MACE-MPA-0 (machine-learned potential) gives ordered AgTa₀.₅Nb₀.₅O₃ [R3, rhombohedral] a softest optical mode frequency at q = 0 (negative if unstable) of 60.54 cm-1.
PBEsol gives ordered NbW₀.₂Mo₀.₈ [P4/mmm, tetragonal] a softest optical mode frequency at q = 0 (negative if unstable) of 48.69 cm-1.
PET-OMat-S (machine-learned potential) gives Fe₅GaSi₂ [I4/mmm, tetragonal] a softest optical mode frequency at q = 0 (negative if unstable) of 133.5 cm-1.
EAM (force field) predicts that Au₄Cu₃ [Immm, orthorhombic] (remark: doubtful: it relaxed to a cell whose proportions differ from the given one's by over 8%) has a softest optical mode frequency at q = 0 (negative if unstable) of 38.25 cm-1.
PBEsol gives WRu₂Co [Pmm2, orthorhombic] a softest optical mode frequency at q = 0 (negative if unstable) of 113.6 cm-1.
rVV10 predicts that C₁₈H₁₂ClN₃O₃ [P-1, triclinic] (2 GPa) has a softest optical mode frequency at q = 0 (negative if unstable) of 24.35 cm-1.
PET-OMAD-S (machine-learned potential) gives RhPd₈ [I4/mmm, tetragonal] a softest optical mode frequency at q = 0 (negative if unstable) of 122.2 cm-1.
PET-OMAD-S (machine-learned potential) predicts that Sn₈Ge₃Pb₅ [Pm, monoclinic] has a softest optical mode frequency at q = 0 (negative if unstable) of 19.11 cm-1.
MACE-MPA-0 (machine-learned potential) gives MoCo₂Ti [I4/mmm, tetragonal] a softest optical mode frequency at q = 0 (negative if unstable) of 123.2 cm-1.
LDA gives CsGaCl₃ [Pm-3m, cubic] a softest optical mode frequency at q = 0 (negative if unstable) of 61.68 cm-1.
PET-OMat-S (machine-learned potential) gives Pd3Se4 [Fd-3m] a softest optical mode frequency at q = 0 (negative if unstable) of 74.55 cm-1.
r²SCAN predicts that ZrCo₅ [P6/mmm, hexagonal] has a softest optical mode frequency at q = 0 (negative if unstable) of -165.7 cm-1.
PBEsol gives ordered Hf₀.₅Zr₀.₅OSe [Pmm2, orthorhombic] (8 GPa) a softest optical mode frequency at q = 0 (negative if unstable) of 58.79 cm-1.
PBEsol predicts that In2W3O12 [Pbcn] has a softest optical mode frequency at q = 0 (negative if unstable) of 12.81 cm-1.
PBEsol gives InGaAl₅Sb₇ [R3m, rhombohedral] a softest optical mode frequency at q = 0 (negative if unstable) of 24.44 cm-1.
PBEsol predicts that BaPb2Te3 [P-3m1] has a softest optical mode frequency at q = 0 (negative if unstable) of 41.31 cm-1.
PBEsol gives Ba₆SnO₈ [Fm-3m, cubic] a softest optical mode frequency at q = 0 (negative if unstable) of 25.83 cm-1.
MACE-MPA-0 (machine-learned potential) predicts that BaLi₄Se₃ [Cmcm, orthorhombic] has a softest optical mode frequency at q = 0 (negative if unstable) of 50.64 cm-1.
PBEsol predicts that HfTiSi [P4/nmm, tetragonal] has a softest optical mode frequency at q = 0 (negative if unstable) of 88.35 cm-1.
PET-OMat-S+D3(BJ) (machine-learned potential) gives C₈H₇BrO₂ [P-1, triclinic] (8 GPa) a softest optical mode frequency at q = 0 (negative if unstable) of 78.45 cm-1.
PBEsol predicts that Ba₂Fe₂OSe₂H₂ [I4/mmm, tetragonal] has a softest optical mode frequency at q = 0 (negative if unstable) of 69.64 cm-1.
PBEsol predicts that Sr2PtO4 [Cmmm] has a softest optical mode frequency at q = 0 (negative if unstable) of 84.98 cm-1.
r²SCAN gives ordered Sc₂Sn₀.₅Si₀.₅S [I-4m2, tetragonal] a softest optical mode frequency at q = 0 (negative if unstable) of 88.87 cm-1.
PBEsol gives UNi₄Al [F-43m, cubic] (+1% (001) biaxial strain) a softest optical mode frequency at q = 0 (negative if unstable) of -52.19 cm-1.
PBEsol predicts that Co2AgPd [P21/m] has a softest optical mode frequency at q = 0 (negative if unstable) of 63.37 cm-1.
EAM (force field) gives TaTi₅Pt₂ [P-4m2, tetragonal] a softest optical mode frequency at q = 0 (negative if unstable) of 67.10 cm-1.
PBEsol gives Ta₂IrO₆ [P-3m1, trigonal] a softest optical mode frequency at q = 0 (negative if unstable) of 70.00 cm-1.
r²SCAN predicts that HfPd₂In [P4/mmm, tetragonal] (+1.6% biaxial strain parallel to (001), zero out-of-plane strain) has a softest optical mode frequency at q = 0 (negative if unstable) of 74.57 cm-1.
MACE-MPA-0 (machine-learned potential) gives Ta2Ni2Al [P4/mbm] a softest optical mode frequency at q = 0 (negative if unstable) of 78.15 cm-1.
PET-OMat-S (machine-learned potential) predicts that LaMnIn₅ [P4/mmm, tetragonal] has a softest optical mode frequency at q = 0 (negative if unstable) of 54.05 cm-1.
PET-OMat-S (machine-learned potential) gives FeZn₁₂ [Im-3, cubic] a softest optical mode frequency at q = 0 (negative if unstable) of 64.43 cm-1.
vdW-DF-C09 gives BaAl₄ [I4/mmm, tetragonal] a softest optical mode frequency at q = 0 (negative if unstable) of 75.38 cm-1.